Computed values

At the r2SCAN meta-GGA level, CaMnPH (space group P4/nmm) shows a formation energy of -0.9 eV per atom.
At the r2SCAN meta-GGA level, GeAs3 (space group R-3m) shows a formation energy of 0.0 eV per atom.
At the r2SCAN meta-GGA level, TaB (space group I4_1/amd) shows a formation energy of -0.9 eV per atom.
At the r2SCAN meta-GGA level, Ba6Sn2NBr (space group P2_1/c) shows a formation energy of -1.0 eV per atom.
According to r2SCAN meta-GGA, Hf4Pd3Se (space group Amm2) has a formation energy of -0.7 eV per atom.
According to DFT (PBEsol), Zr2B2N (space group R-3m) has a formation energy of -1.4 eV per atom.
According to r2SCAN meta-GGA, HfTi3N (space group Pmn2_1) has a formation energy of -0.8 eV per atom.
According to r2SCAN+U, CrNbO4 (space group I4_1md) has a formation energy of -2.7 eV per atom.
At the r2SCAN meta-GGA level, SiB2S3 (space group R-3m) shows a formation energy of -0.6 eV per atom.
According to r2SCAN meta-GGA, Pb4HfTi3O12 (space group I4mm) has a formation energy of -2.6 eV per atom.
At the r2SCAN+rVV10 level, Hg2GaTe3I (space group P2_1) shows a formation energy of -0.3 eV per atom.
According to r2SCAN meta-GGA, YbBe8As2P4 (space group Immm) has a formation energy of -0.4 eV per atom.
According to r2SCAN meta-GGA, LiTa2Co2CuAl2 (space group R3m) has a formation energy of -0.3 eV per atom.
At the r2SCAN+rVV10 level, DySBr (space group Pmmn) shows a formation energy of -2.3 eV per atom.
At the r2SCAN+rVV10 level, half-Heusler FeZrTe shows a formation energy of -0.5 eV per atom.
At the r2SCAN meta-GGA level, Gd2Ge2O7 (space group P1) shows a formation energy of -2.8 eV per atom.